Formula; System; Method; Remark; Result
cleavage of the Zr–O bond by aqueous OH⁻ in the Zr(OH)3-OZr(OH)3 cluster model of ZrO2; microsolvated by 6 additional H2O, c(etchant) = 1 mol/L, bond hydrolysis; ωB97M-V/C-PCM//B3LYP-D4; "this method missed its lab check; the change with temperature is unreliable; the metal has fewer neighbors than in many solids, so may react far more easily than its film; the metal may hold too few waters; ωB97M-V's barriers on metals are below measured ones; forms with a further bridge, which can be much lower, were left out"; log10 of the pseudo-first-order Eyring rate constant per bond in s⁻¹ at 80 °C and 1 mol/L etchant 5.1
cleavage of the SiH(OH)-Si back bond (the Si-Si bond) by aqueous F⁻ and NH4⁺ on an edge of a ten-atom Si cluster capped with H, representing a Si(100) face; associative mechanism, 3 additional explicit waters, preformed etchant complex at 1 mol/L; ωB97M-V/C-PCM//B3LYP-D4; "this method missed its lab check; the change with temperature is unreliable; B3LYP-D4 and ωB97M-V disagree, so the saddle may be misplaced"; common logarithm of the transition-state theory (TST) rate per bond per second with 1 molar pre-associated etchant at 80 °C 4.7
aqueous cleavage of the Si-Si bond of Si(OH)3-SiH2CH3 (a cluster model of carbon-doped silicon) by HF; microsolvated by 3 extra waters, 1 mol/L etchant, associative route; LC-ωPBE-D3(BJ)/SMD//B3LYP-D4; "this method missed its lab check; the change with temperature is unreliable"; log10 of the pseudo-first-order Eyring rate constant per bond in s⁻¹ at 80 °C and 1 mol/L etchant -6.6
aqueous cleavage of the Ge-Si bond of GeH-Si at a corner of a ten-atom cage cut from silicon and capped with H, as on a (111) face, with Si elsewhere (a cluster model of SiGe) by OH⁻; explicit solvation by 3 extra waters, 1 molar etchant, direct channel, not via an adduct; PBE0-D3(BJ)/SMD//B3LYP-D4; "this method missed its lab check; the change with temperature is unreliable; ωB97M-V's barriers for Ge and SiGe are far above those from measured etch rates"; log10 of the pseudo-first-order Eyring rate constant per bond in s⁻¹ at 80 °C and 1 mol/L etchant -7.2
Ge–Si bond-breaking reaction in the etching of SiGe by aqueous HF2⁻ with NH4⁺, modeled by the GeH(SiH3)2-SiH3 cluster; 3 more waters included explicitly, 1 mol dm⁻³ etchant with its components already associated, proceeds directly with no adduct; r²SCAN-D4/SMD//B3LYP-D4; "this method missed its lab check; the change with temperature is unreliable; ωB97M-V's barriers for Ge and SiGe are far above those from measured etch rates"; common logarithm of the transition-state theory (TST) rate per bond per second with 1 molar pre-associated etchant at 80 °C -14.1
cleavage of the Si–Ge bond by aqueous HF2⁻ in the SiF3-Ge(GeH3)3 cluster model of SiGe; microsolvated by 3 extra waters, 1 mol/L etchant, associative route; LC-ωPBE-D3(BJ)/SMD//B3LYP-D4; "this method missed its lab check; the change with temperature is unreliable; rough, as its top isn't a saddle; ωB97M-V's barriers for Ge and SiGe are far above those from measured etch rates"; log10 of the pseudo-first-order Eyring rate constant per bond in s⁻¹ at 80 °C and 1 mol/L etchant 6.0
Si–N bond-breaking reaction between H3PO4 and SiF3-N(SiH3)2 (silicon nitride in the cluster approximation) under aqueous conditions; microsolvated by 4 extra waters, 1 mol/L etchant, associative route; r²SCAN-D4/SMD//B3LYP-D4; "this method missed its lab check; the change with temperature is unreliable; ωB97M-V's Si-N barriers are far below those from measured etch rates"; "log10 of the pseudo-first-order Eyring rate constant per bond in s⁻¹ at 80 °C and 1 mol/L etchant 7.5; log10 of the pseudo-first-order Eyring rate constant per bond in s⁻¹ at 160 °C and 1 mol/L etchant 6.5"
the aqueous cleavage of the In-O bond of In(OH)2(H2O)-OSn(OH)3 (a cluster model of an oxide of In, Ga, Zn or Sn, such as IGZO or ITO) by HF; 3 further explicit waters, etchant at 1 mol/L, a path on which the metal first binds the new group; ωB97M-V/C-PCM//B3LYP-D4; "this method missed its lab check; the change with temperature is unreliable; the metal has fewer neighbors than in many solids, so may react far more easily than its film; the metal may hold too few waters; ωB97M-V's barriers on metals are below measured ones; forms with a further bridge, which can be much lower, were left out"; log10 of the pseudo-first-order Eyring rate constant per bond in s⁻¹ at 80 °C and 1 mol/L etchant 6.2
H3PO4-induced splitting of Al(OH)F(H2O)-OAl(OH)2(H2O) (Al2O3 model cluster) at its Al–O bond under aqueous conditions; pathway with the entering group first bound to the metal, at 1 M etchant with 3 more explicit waters; r²SCAN-D4/SMD//B3LYP-D4; "this method missed its lab check; the change with temperature is unreliable; the metal has fewer neighbors than in many solids, so may react far more easily than its film; the metal may hold too few waters; ωB97M-V's barriers on metals are below measured ones; forms with a further bridge, which can be much lower, were left out"; "log10 of the pseudo-first-order Eyring rate constant per bond in s⁻¹ at 80 °C and 1 mol/L etchant 4.3; log10 of the pseudo-first-order Eyring rate constant per bond in s⁻¹ at 160 °C and 1 mol/L etchant 5.8"
aqueous cleavage of the Si-As bond of SiH2(OH)-AsH2 (a cluster model of arsenic-doped silicon) by acid hydrolysis with H3O⁺; microsolvated by 3 extra waters, 1 mol/L etchant, associative route; DLPNO-CCSD(T)/CBS//B3LYP-D4 plus ωB97M-V/SMD solvation; "this method missed its lab check; the change with temperature is unreliable; probably too high, as the hydronium must stay beside the bond"; "log10 of the pseudo-first-order Eyring rate constant per bond in s⁻¹ at 80 °C and 1 mol/L etchant -2.5; log10 of the pseudo-first-order Eyring rate constant per bond in s⁻¹ at 160 °C and 1 mol/L etchant -1.5"
the aqueous cleavage of the Si-N bond of SiF3-NHSi(NH2)3 (a cluster model of silicon nitride) by OH⁻; 3 further explicit waters, etchant at 1 mol/L, associative path; ωB97M-V/C-PCM//B3LYP-D4; "this method missed its lab check; the change with temperature is unreliable; ωB97M-V's Si-N barriers are far below those from measured etch rates"; log10 of the pseudo-first-order Eyring rate constant per bond in s⁻¹ at 80 °C and 1 mol/L etchant 3.6
Si nitride Si-N bond cleavage by H2PO4⁻ (Si(NH2)2F-N(SiH3)2 cluster, aqueous phase); microsolvated by 3 extra waters, 1 mol/L etchant, associative route; PBE0-D3(BJ)/SMD//B3LYP-D4; "this method missed its lab check; the change with temperature is unreliable; probably overstates the barrier, as another protonated group would leave first; ωB97M-V's Si-N barriers are far below those from measured etch rates"; "log10 of the pseudo-first-order Eyring rate constant per bond in s⁻¹ at 80 °C and 1 mol/L etchant 5.4; log10 of the pseudo-first-order Eyring rate constant per bond in s⁻¹ at 160 °C and 1 mol/L etchant 5.7"
the aqueous cleavage of the Ge-Ge bond of GeH(GeH3)2-GeH3 (a cluster model of germanium) by HF with H3O⁺; 3 further explicit waters, etchant at 1 mol/L, its parts already together, dissociative path; ωB97M-V/C-PCM//B3LYP-D4; "this method missed its lab check; the change with temperature is unreliable; ωB97M-V's barriers for Ge and SiGe are far above those from measured etch rates"; common logarithm of the transition-state theory (TST) rate per bond per second with 1 molar pre-associated etchant at 80 °C -18.3
the aqueous cleavage of the Al-N bond of AlF2(H2O)-NHAl(OH)2(H2O) (a cluster model of AlN) by HF with H3O⁺; 3 further explicit waters, etchant at 1 mol/L, its parts already together, a path on which the metal first binds the new group; r²SCAN-D4/SMD//B3LYP-D4; "this method missed its lab check; the change with temperature is unreliable; the metal has fewer neighbors than in many solids, so may react far more easily than its film; the metal may hold too few waters; ωB97M-V's barriers on metals are below measured ones; forms with a further bridge, which can be much lower, were left out"; common logarithm of the transition-state theory (TST) rate per bond per second with 1 molar pre-associated etchant at 80 °C 5.1
aqueous Ge(OH)3-Cl + HCl reaction (Ge-Cl cleavage); associative mechanism, 3 additional explicit waters, preformed etchant complex at 1 mol/L; r²SCAN-D4/SMD//B3LYP-D4; "this method missed its lab check; the change with temperature is unreliable"; common logarithm of the transition-state theory (TST) rate per bond per second with 1 molar pre-associated etchant at 80 °C 8.4
the aqueous cleavage of the Si-O bond of SiH2(SiH3)-OH (a cluster model of silicon) by F⁻; 3 further explicit waters, etchant at 1 mol/L, associative path; ωB97M-V/C-PCM//B3LYP-D4; "this method missed its lab check; rough, as its top isn't a saddle"; log10 of the pseudo-first-order Eyring rate constant per bond in s⁻¹ at 25 °C and 1 mol/L etchant -3.6
the aqueous cleavage of the Al-O bond of AlCl2(H2O)-OAl(OH)2(H2O) (a cluster model of Al2O3) by HF; 3 further explicit waters, etchant at 1 mol/L, a path on which the metal first binds the new group; PBE0-D3(BJ)/SMD//B3LYP-D4; "this method missed its lab check; the change with temperature is unreliable; the metal has fewer neighbors than in many solids, so may react far more easily than its film; the metal may hold too few waters; ωB97M-V's barriers on metals are below measured ones; forms with a further bridge, which can be much lower, were left out"; log10 of the pseudo-first-order Eyring rate constant per bond in s⁻¹ at 80 °C and 1 mol/L etchant 5.6
H3O⁺-mediated Si–Ge bond hydrolysis in SiH2(OH)–GeH3 (SiGe cluster model) in aqueous solution; explicit solvation by 3 extra waters, 1 molar etchant, direct channel, not via an adduct; ωB97M-V/C-PCM//B3LYP-D4; "this method missed its lab check; the change with temperature is unreliable; probably too high, as the hydronium must stay beside the bond; ωB97M-V's barriers for Ge and SiGe are far above those from measured etch rates"; "log10 of the pseudo-first-order Eyring rate constant per bond in s⁻¹ at 80 °C and 1 mol/L etchant -10.6; log10 of the pseudo-first-order Eyring rate constant per bond in s⁻¹ at 160 °C and 1 mol/L etchant -8.1"
the aqueous cleavage of the Cd-Te bond of Cd(OH)(H2O)2-TeH (a cluster model of CdTe) by HBr; 3 further explicit waters, etchant at 1 mol/L, its parts already together, a path on which the metal first binds the new group; r²SCAN-D4/SMD//B3LYP-D4; "this method missed its lab check; the change with temperature is unreliable; the metal has fewer neighbors than in many solids, so may react far more easily than its film; the metal may hold too few waters; ωB97M-V's barriers on metals are below measured ones"; common logarithm of the transition-state theory (TST) rate per bond per second with 1 molar pre-associated etchant at 80 °C 5.1
cleavage of the Sn-O bond of a Sn(OH)3-OGa(OH)2(H2O) model cluster (oxide of In, Ga, Zn or Sn, e.g. IGZO, ITO) by HCl in water; route starting with metal binding of the new group, in 1 M pre-associated etchant with 3 extra explicit solvent waters; r²SCAN-D4/SMD//B3LYP-D4; "this method missed its lab check; the change with temperature is unreliable; the metal has fewer neighbors than in many solids, so may react far more easily than its film; the metal may hold too few waters; ωB97M-V's barriers on metals are below measured ones; forms with a further bridge, which can be much lower, were left out"; common logarithm of the transition-state theory (TST) rate per bond per second with 1 molar pre-associated etchant at 80 °C 5.2
aqueous Si-O bond scission in Si(NH2)(OH)2-OSiH3, a silicon oxynitride cluster, by HF in the presence of H3PO4; associative mechanism, 3 additional explicit waters, preformed etchant complex at 1 mol/L; LC-ωPBE-D3(BJ)/SMD//B3LYP-D4; "this method missed its lab check; the change with temperature is unreliable; probably overstates the barrier, as another protonated group would leave first"; "common logarithm of the transition-state theory (TST) rate per bond per second with 1 molar pre-associated etchant at 80 °C 3.1; common logarithm of the transition-state theory (TST) rate per bond per second with 1 molar pre-associated etchant at 160 °C 5.0"
HF-induced splitting of Si(OH)3-N(CH3)SiH3 (SiCN model cluster) at its Si–N bond under aqueous conditions; microsolvated by 3 extra waters, 1 mol/L etchant, associative route; ωB97M-V/C-PCM//B3LYP-D4; "this method missed its lab check; the change with temperature is unreliable; ωB97M-V's Si-N barriers are far below those from measured etch rates"; log10 of the pseudo-first-order Eyring rate constant per bond in s⁻¹ at 80 °C and 1 mol/L etchant 5.7
reaction in water in which HO2⁻ retains its O–O bond while cleaving the Si–O bond of a Si(OSiH3)2(OH)-OH cluster used to model SiO2; microsolvated by 3 extra waters, 1 mol/L etchant, associative route; r²SCAN-D4/SMD//B3LYP-D4; "this method missed its lab check; the change with temperature is unreliable"; log10 of the pseudo-first-order Eyring rate constant per bond in s⁻¹ at 80 °C and 1 mol/L etchant 2.8
aqueous cleavage of the Si-Si bond of SiH(OH)-Si on an edge of a ten-atom cage cut from silicon and capped with H, as on a (100) face (a cluster model of silicon) by acid hydrolysis with H3O⁺; explicit solvation by 3 extra waters, 1 molar etchant, direct channel, not via an adduct; PBE0-D3(BJ)/SMD//B3LYP-D4; "this method missed its lab check; the change with temperature is unreliable; probably too high, as the hydronium must stay beside the bond"; "log10 of the pseudo-first-order Eyring rate constant per bond in s⁻¹ at 80 °C and 1 mol/L etchant -8.7; log10 of the pseudo-first-order Eyring rate constant per bond in s⁻¹ at 160 °C and 1 mol/L etchant -6.9"
splitting of the Zr–N bond of Zr(OH)3-NHZr(OH)3 (a molecular model of the oxidised surface of zirconium nitride) on reaction with HF in water; pathway with the entering group first bound to the metal, at 1 M etchant with 3 more explicit waters; ωB97M-V/C-PCM//B3LYP-D4; "this method missed its lab check; the change with temperature is unreliable; the metal has fewer neighbors than in many solids, so may react far more easily than its film; the metal may hold too few waters; ωB97M-V's barriers on metals are below measured ones; forms with a further bridge, which can be much lower, were left out"; log10 of the pseudo-first-order Eyring rate constant per bond in s⁻¹ at 80 °C and 1 mol/L etchant 2.3
the aqueous cleavage of the Ge-O bond of Ge(OH)3-OGe(OH)3 (a cluster model of GeO2) by OH⁻; 2 further explicit waters, etchant at 1 mol/L, associative path; PBE0-D3(BJ)/SMD//B3LYP-D4; "this method missed its lab check; the change with temperature is unreliable"; log10 of the pseudo-first-order Eyring rate constant per bond in s⁻¹ at 80 °C and 1 mol/L etchant 8.2
Si(CF3)(OH)2-OSiH3 + HF Si-O bond-cleavage step in water, on a cluster model of a low-κ film or silane monolayer; microsolvated by 3 extra waters, 1 mol/L etchant, associative route; ωB97M-V/C-PCM//B3LYP-D4; "this method missed its lab check; the change with temperature is unreliable"; log10 of the pseudo-first-order Eyring rate constant per bond in s⁻¹ at 80 °C and 1 mol/L etchant 5.6
the aqueous cleavage of the Si-C bond of SiF3-C6H5 (a cluster model of a low-k film, as made or after a plasma) by OH⁻; 3 further explicit waters, etchant at 1 mol/L, associative path; LC-ωPBE-D3(BJ)/SMD//B3LYP-D4; "this method missed its lab check; the change with temperature is unreliable"; log10 of the pseudo-first-order Eyring rate constant per bond in s⁻¹ at 80 °C and 1 mol/L etchant -7.3
HCl-induced splitting of Y(OH)F(H2O)-OY(OH)2(H2O) (Y2O3 model cluster) at its Y–O bond under aqueous conditions; route starting with metal binding of the new group, in 1 M pre-associated etchant with 3 extra explicit solvent waters; PBE0-D3(BJ)/SMD//B3LYP-D4; "this method missed its lab check; the change with temperature is unreliable; the metal has fewer neighbors than in many solids, so may react far more easily than its film; the metal may hold too few waters; ωB97M-V's barriers on metals are below measured ones; forms with a further bridge, which can be much lower, were left out"; common logarithm of the transition-state theory (TST) rate per bond per second with 1 molar pre-associated etchant at 80 °C 5.8
the aqueous cleavage of the B-O bond of B(OH)2-OSi(OH)3 (a cluster model of borosilicate glass) by F⁻; 6 further explicit waters, etchant at 1 mol/L, associative path; r²SCAN-D4/SMD//B3LYP-D4; "this method missed its lab check; the change with temperature is unreliable"; log10 of the pseudo-first-order Eyring rate constant per bond in s⁻¹ at 80 °C and 1 mol/L etchant 5.4
neutral Nb–O bond hydrolysis in NbO(OH)2–ONbO(OH)2 (Nb2O5 cluster model) in water; hydrolysis in pure H₂O, 3 explicit waters in addition to the reactants; LC-ωPBE-D3(BJ)/SMD//B3LYP-D4; "this method missed its lab check; the change with temperature is unreliable; the metal has fewer neighbors than in many solids, so may react far more easily than its film; the metal may hold too few waters; ωB97M-V's barriers on metals are below measured ones; forms with a further bridge, which can be much lower, were left out"; "lg(k/s⁻¹) per bond from Eyring theory in pure H2O at 80 °C 6.9; lg(k/s⁻¹) per bond from Eyring theory in pure H2O at 160 °C 7.8"
cleavage of the Ga–N bond by aqueous OH⁻ in the Ga(OH)F(H2O)-NHGa(OH)2(H2O) cluster model of GaN; microsolvated by 3 additional H2O, c(etchant) = 1 mol/L, bond hydrolysis; ωB97M-V/C-PCM//B3LYP-D4; "this method missed its lab check; the change with temperature is unreliable; the metal has fewer neighbors than in many solids, so may react far more easily than its film; the metal may hold too few waters; ωB97M-V's barriers on metals are below measured ones; forms with a further bridge, which can be much lower, were left out"; log10 of the pseudo-first-order Eyring rate constant per bond in s⁻¹ at 80 °C and 1 mol/L etchant 6.4